Formula, Symmetry, System, Method, Density of states within about 0.2 eV of the Fermi energy [states/eV per atom], Average Fermi velocity [10⁵ m/s]
ZnPbPAs, #160, at the lattice parameters of ZnSnPAs, DFT (PBE), 0.158, 4.885